DFT-r2SCAN run on Cr3Fe3GeAs2 [P-62m] (remark: metallic, and in good metals electrons carry most of the heat) finished: bulk over shear modulus = 1.45, longitudinal sound speed = 4.91 km/s, transverse sound speed = 2.94 km/s, mean sound speed = 3.26 km/s, Debye temperature = 400 K, minimum lattice thermal conductivity = 1.0 W/(m K)